With HSE06, we obtain for interstitial O near the interface of amorphous Al2O3 on amorphous InGaZnO4 (4.1 Å into the amorphous InGaZnO4 from interface 2, bonded to 1 Ga + 1 O + 1 Zn at charge 0, bonded to 1 Al + 2 In + 1 Zn at charge -2) (remark: one site in one model; includes a wider rearrangement of the stack; not converged with the cell's size; its depth differs with its charge; this method missed its lab check) a transition level above valence band of amorphous InGaZnO4 (0/-2) of 1.42 eV, a transition level below conduction band of amorphous InGaZnO4 (0/-2) of 1.20 eV, a transition level above valence band of amorphous Al2O3 (0/-2) of 1.33 eV and a transition level below conduction band of amorphous Al2O3 (0/-2) of 4.11 eV.

Calculations on an O atom (bonded to 1 In and 3 Zn; 3.44 Å from the defect) at interstitial H (charge -1; as H on metal; nearest metals Zn at 1.9 Å, In at 2.0 Å, Zn at 2.1 Å, Zn at 2.8 Å and In at 3.3 Å) in amorphous indium-zinc oxide (2:1 In:Zn) with r2SCAN (remark: such values missed their lab check; a learned potential made the glass; usually not the lowest form at this charge) yield a quadrupole coupling C_Q of ¹⁷O of 2.55 MHz and a field-gradient asymmetry η of 0.33.

Calculations on Ge self-diffusion in bulk diamond-cubic Ge (charge state 0) with HSE06 (remark: not checked against measurements) yield an activation energy including any defect formation of 3.66 eV.

With r2SCAN, we obtain for a Zn atom (bonded to 4 O; 1.99 Å from the defect) at an O vacancy (charge +2; the missing O was bonded to 1 Ga and 3 Zn; nearest metals Zn at 2.0 Å, Zn at 2.4 Å, Zn at 2.6 Å, Ga at 2.6 Å and Zn at 3.0 Å) in amorphous gallium-zinc oxide (1:5 Ga:Zn) (remark: not checked against measurements; a learned potential made the glass; without the cell's charged background, about 0.2 eV higher per unit of positive charge; with the core hole its sign may differ) an initial-state Zn 1s binding-energy shift (relative to its element's mean in the defect-free film) of -0.10 eV and an initial-state Zn 1s binding-energy shift (relative to the same atom without the defect) of -0.11 eV.

Calculations on Au(C) in diamond (C) (charge -1, spin 1, about C3v symmetry, nucleus: C with 4 C at 1.52 to 1.55 Å, 3.94 Å from the atom with the most spin, mean of 6 alike) with PBEsol on HSE06 geometries yield an isotropic ¹³C hyperfine coupling a of 18.2 MHz, an axial ¹³C hyperfine coupling b (A∥ = a + 2b) of 1.78 MHz and a net spin on the atom (in its Voronoi cell) of 0.030 electrons.

With HSE06, we obtain for a (V_O + 2H) defect near the interface of Al2O3 with the In0.5Ga0.5As(110) substrate (in amorphous Al2O3, 0.3 Å from interface 1, where Al2O3 meets the top (110) surface of In0.5Ga0.5As) (remark: one site in one model; this method missed its lab check) an isotropic As-75 hyperfine coupling of the atom with the most spin (charge state +1) of 13.4 MHz.

With r2SCAN, we obtain for Cl diffusion along the Σ11 (113)[1-10] symmetric tilt grain boundary in bcc Mo (remark: this method missed its lab check) an activation energy including any defect formation (along [1-10]) of 0.94 eV, an activation energy including any defect formation (along [33-2]) of 3.58 eV, an activation energy in the easiest direction minus the bulk's of -2.13 eV and an activation energy in the easiest direction minus the bulk's, plus the segregation energy of -4.72 eV.

Calculations on an ordered monolayer of the phosphonic acid C18H39O3P (R-PO(OH)2 → RPO3H* + H*, R = octadecyl, H* on a surface anion) on bare rutile TiO2(110) (5.23 molecules per nm², 2 per cell) with rev-vdW-DF2 (remark: this kind of calculation missed its lab check; sensitive to the slab's thickness; not every molecule is bonded to the surface; protons moved, so the layer isn't quite the equation's product) yield a monolayer thickness (from the uncoated surface's top atom to the molecules', not counting H) of 23.6 Å.

With RPBE ΔSCF on r²SCAN+rVV10 geometries, we obtain for a surface Cu atom (bonded to 9 Cu, and to Cd of the adsorbate; level with the adsorbate-free surface's top heavy atom; one of 3 alike) beside reacted CdMe2 (split into CH3Cd (on Cu) and CH3 (on Cu)) on Cu(111) (clean surface) (adsorbed at a surface density of 1.14 × 10¹⁴ per cm²) (remark: its lab check passed, but had no case like this; other products may be lower) a core-level Cu 2p3/2 binding energy (from the Fermi level, calibrated to one measured line) of 932.71 eV and a core-level Cu 2p3/2 binding-energy shift (relative to the substrate's own line) of -0.10 eV.

Calculations on Ta–O bond cleavage in TaO(OH)2-OTaO(OH)2 (Ta2O5 cluster model) by HO2⁻ in aqueous solution with the anion's O–O bond left intact (plus 3 explicit H2O, etchant conc. 1 M, route beginning with attachment of the incoming group to the metal) with r²SCAN-D4/SMD//B3LYP-D4 (remark: this method missed its lab check; includes the metal's uptake of water; the metal may hold too few waters; forms with a further bridge, which can be much lower, were left out) yield a Gibbs energy of the reactant complex relative to the separated reactants (25 °C) of -122.8 kJ/mol, a Gibbs energy of the first transition state relative to the separated reactants (Ta-O forms, 25 °C) of -116.1 kJ/mol, a Gibbs energy of the first intermediate relative to the separated reactants (with the bond whole and a new group other than water on the metal, 25 °C) of -129.3 kJ/mol, a Gibbs energy of the second transition state relative to the separated reactants (H transfer, 25 °C) of -127.5 kJ/mol, a Gibbs energy of the second intermediate relative to the separated reactants (with the bond whole and a new group other than water on the metal, 25 °C) of -162.2 kJ/mol and a Gibbs energy of the third intermediate relative to the separated reactants (with the bond whole and a new group other than water on the metal, 25 °C) of -178.8 kJ/mol.

Calculations on bond scission in Si3H8* to give SiH3SiH2* and SiH3* on Si-terminated NbSi2(10-12) with a pre-existing Cl adlayer of 9.1 atoms per nm² (surface cell area 1.53 nm²) with rev-vdW-DF2 (remark: this method missed its lab check on clean surfaces' barriers; the surface itself rearranges; an adsorbed state may be short-lived; it may split as it lands; the layer has a lower arrangement that the search missed; the layer rearranges into a higher form than its reference, and a lower one may exist; the search may have missed a lower arrangement of the layer; may include a further rebuilding of the surface; getting through the layer probably has a higher barrier; only an estimate, as no saddle converged) yield an activation barrier from the adsorbed reactant of 1.53 eV.

Calculations on F(ads) on the Rh (100) facet (adsorbate density 5.2 F nm⁻² (3/cell), lowest-energy position of the weakest-bound atom, remaining adsorbates on the surface) with rev-vdW-DF2 yield a vibrational frequency of F in the fixed host (lowest of three modes) of 103 cm⁻¹, a vibrational frequency of F in the fixed host (middle of three modes) of 230 cm⁻¹ and a vibrational frequency of F in the fixed host (highest of three modes) of 371 cm⁻¹.

With ωB97M-V//ωB97X-D3(BJ), we obtain for gaseous Hf(allyl)(NMe2)2 (name: (allyl)bis(dimethylamido)hafnium) (remark: not checked against measurements) an adiabatic ionization energy of 5.35 eV.

With r²SCAN+rVV10, we obtain for vacancy-compensated Y-doped Hf0.5Zr0.5O2 in the antipolar Pbca structure, 12.5% Y on cation sites, 3.12% V_O on O sites (in-plane cell vectors of the polar phase's (001) plane scaled by -2% biaxial strain, own orientation of lowest energy, one special quasi-random Hf14Zr14Y4O62 cell) an effective coordination number of O of 3.4 and a mean bond length of O of 2.140 Å.

Calculations on Gd on Si's site in HfSiO4 (space group I41/amd) with r2SCAN yield a unpaired electrons outside 4f shells (charge +3) of 0.0, a unpaired electrons outside 4f shells (charge +2) of 1, a unpaired electrons outside 4f shells (charge +1) of 0.0, a unpaired electrons outside 4f shells (charge 0) of 1 and a unpaired electrons outside 4f shells (charge -1) of 0.0.

Calculations on Re on Ti's site in tetragonal SrTiO3 (space group I4/mcm) (net spin 2 μB at charge +1 and 3 μB at charge 0) with HSE06 (remark: depends on the cell's size; may include a distortion of the host itself; such energies were too low in their lab check) yield a vertical photoionization energy (electron release from charge 0) of 1.79 eV, a vertical emission energy if radiative (hole capture at charge 0) of 1.56 eV and a vertical photoionization energy (hole release from charge +1) of 3.34 eV.

With HSE06 on r²SCAN+rVV10 geometries, we obtain for a 6-layer stack of WSe2 in AbA BcB CaC AbA BcB AbA stacking (sites lettered from the bottom, anions in capitals) (remark: not checked against measurements) a share of the conduction band minimum on layer 5 from the bottom of 4 % and a share of the conduction band minimum on layer 6 from the bottom of 1 %.

With r2SCAN, we obtain for O(i) in tetragonal Nb4N3 (space group #139) (ground-state site, O displaces host N from its site, 6-fold Nb coordination, ejected N off the lattice, O supplied by H2O, H2 released) (remark: not checked against measurements; the lowest interstitial has a host atom off its site, which may take a high barrier to reach; in the undisturbed crystal it would dissolve less, bind to vacancies more strongly and perhaps move faster) a solution energy (without zero-point energy) of -0.16 eV and a solution energy (with zero-point energy) of -0.40 eV.

With LC-ωPBE-D3(BJ)/SMD//B3LYP-D4, we obtain for Si–O bond cleavage in SiF3-OSiH3 (SiO2 cluster model) by acetic acid in aqueous solution (explicit solvation by 3 further H2O, 1 mol dm⁻³ etchant, by an associative mechanism) (remark: this method missed its lab check) a Gibbs energy of the reactant complex relative to the separated reactants (25 °C) of 27.1 kJ/mol, a Gibbs energy of the first transition state relative to the separated reactants (Si-O forms, 25 °C) of 39.1 kJ/mol, a Gibbs energy of the first intermediate relative to the separated reactants (adduct, 25 °C) of 14.1 kJ/mol, a Gibbs energy of the second transition state relative to the separated reactants (Si-O forms, 25 °C) of 29.6 kJ/mol, a Gibbs energy of the second intermediate relative to the separated reactants (adduct, 25 °C) of 10.5 kJ/mol and a Gibbs energy of the third transition state relative to the separated reactants (2 H transfers, 25 °C) of 32.9 kJ/mol.

With r2SCAN, we obtain for Na on Zn's site in MgZn7Se8 (space group F-43m) (an ordered alloy, on the 24g site with 4 Se neighbours at a mean 2.46 Å) a unpaired electrons (charge 0) of 1 and a unpaired electrons (charge -1) of 0.0.

Calculations on the reaction O-H* + SnBr4 → O-SnBr3* + HBr (first ligand exchange) on α-cristobalite SiO2(101) at a hydroxyl coverage of 4.9 nm⁻² (one OH per silanol Si) (1.63 nm² supercell) with transition-state theory on HSE06-D3(BJ)//r²SCAN+rVV10 with a ωB97M-V cluster correction (remark: r2SCAN+rVV10 missed its lab check on barriers; the products lie above the transition state) yield a log10 of the rate of crossing the barrier in s⁻¹ (from the gas at 1 Torr, per free site, 100 °C) of -4.2, a log10 of the rate of crossing the barrier in s⁻¹ (from the gas at 1 Torr, per free site, 200 °C) of -3.6, a log10 of the rate of crossing the barrier in s⁻¹ (from the gas at 1 Torr, per free site, 300 °C) of -3.2, a log10 of the rate of crossing the barrier in s⁻¹ (from the gas at 1 Torr, per free site, 400 °C) of -2.8, a log10 of the rate constant of crossing the barrier in s⁻¹ (from the adsorbed state, 100 °C) of -0.4 and a log10 of the rate constant of crossing the barrier in s⁻¹ (from the adsorbed state, 200 °C) of 2.1.

Calculations on a C atom (bonded to 3 H and C; one of 2 alike) of intact adsorbed Mg(EtCp)2 on hydroxylated α-Al2O3(0001), with 15.3 bridging OH per nm² (coverage 0.73 per nm²) with r²SCAN ΔSCF on r²SCAN+rVV10 geometries (remark: not checked against measurements; partly dissociated, with a bond stretched by over 18%) yield a core-level C 1s binding-energy shift (relative to C bonded to 3 H and C in gaseous Mg(EtCp)2, a mean over 2 such atoms) of -2.15 eV, an initial-state part of the C 1s shift (relative to C bonded to 3 H and C in gaseous Mg(EtCp)2, a mean over 2 such atoms) of -1.33 eV and a final-state (screening) part of the C 1s shift (relative to C bonded to 3 H and C in gaseous Mg(EtCp)2, a mean over 2 such atoms) of -0.82 eV.

Calculations on the gas-phase reaction MoOCl4 + SiCl(OSiH3)3 → Mo(OSi(OSiH3)3)Cl5 (second reactant: a molecular model of a chloride; surface modeled: silica) with transition-state theory with Eckart tunneling on ωB97M-V//ωB97X-D3(BJ) (remark: not checked against measurements) yield a log10 of the rate constant in cm³ molecule⁻¹ s⁻¹ (100 °C, high-pressure limit) of -34.6, a log10 of the rate constant in cm³ molecule⁻¹ s⁻¹ (200 °C, high-pressure limit) of -30.9, a log10 of the rate constant in cm³ molecule⁻¹ s⁻¹ (300 °C, high-pressure limit) of -28.4 and a log10 of the rate constant in cm³ molecule⁻¹ s⁻¹ (400 °C, high-pressure limit) of -26.6.

With PBEsol, we obtain for randomly distributed Co_Ti substitutional defects in orthorhombic TiSi2 (space group #70) (defect-to-lattice-site ratio 2.9:100, corresponding to 9% of the titanium positions) a root-mean-square displacement of the atoms from their lattice sites of 0.04 Å and a largest principal strain against the perfect crystal at equal volume (in any cell, uncertain by up to 2 points) of 0.4 %.